{"compound": "ordered BaYAgS2Te0.5Se0.5", "space_group": "Amm2", "method": "PBEsol", "remark": "doubtful", "mean electronic relative permittivity": 7.060, "long-wavelength refractive index (mean over directions)": 2.657}